crystal & space group & case & functional & remark & result \\
\hline
MnSb2 & Pa-3 & (111) slab, 7.5 Å film & PBEsol & - & specific surface energy 0.8 J/m^2 \\
Au3InSbBi & P21/m & (010) surface, 6.1 Å film & HSE06 & - & electron work function 4.4 eV \\
MgLa3Al2 & P-3m1 & (10-10) slab, 9.3 Å film & PBEsol & - & electron work function 3.4 eV \\
In2Ga4Te5Se & - & Sb substituting for Te (site 3 of 5) in a sheet, 1 in 15 & r²SCAN+D4 & - & calculated largest spacing between adjacent energy levels near the Fermi level 1.603 eV; calculated energy gap between occupied and unoccupied states 0.000 eV \\
Ti4AuIn3 & P4/mmm & - & PET-OMAD-S (machine-learned potential) & - & enthalpy of formation -0.3 eV atom⁻¹ \\
CaPd6Cu6 & C2/m & - & r2SCAN & - & average DOS within approximately ±0.4 eV of the Fermi level 0.335 states/eV per atom \\
MnCo4Ga3 & R-3m & V(Co)[0] defect (8-fold site), 32-atom cell & PBEsol & - & average DOS within approximately ±0.4 eV of the Fermi level 0.663 states/eV per atom; spin polarization around the Fermi energy 25.76 %; maximum local spin moment 3.048 Bohr magnetons \\
omega-WB2 & - & - & LDA & - & average DOS within approximately ±0.4 eV of the Fermi level 0.275 states/eV per atom \\
Ru3CuAl8 & Immm & - & r2SCAN & - & lattice constant a 4.442 angstrom; b-axis length 8.355 angstrom; c-axis length 8.928 angstrom; crystal density 5.839 g/cc; mean nearest-neighbour distance 2.573 angstrom; min. internuclear distance 2.551 angstrom \\
ZrFeSb & P63mc & (11-20) surface, 10.8 Å film & HISS & doubtful: it includes the strain energy of another functional's geometry & specific surface energy 1.1 J/m^2 \\
Y2ScNiCu2Al3 & Amm2 & V(Cu)[0] defect, 36-atom cell & r2SCAN & - & average DOS within approximately ±0.4 eV of the Fermi level 0.677 states/eV per atom \\
Fe4Pt5 & I4/mmm & - & PBEsol & - & volume 14 A^3/atom \\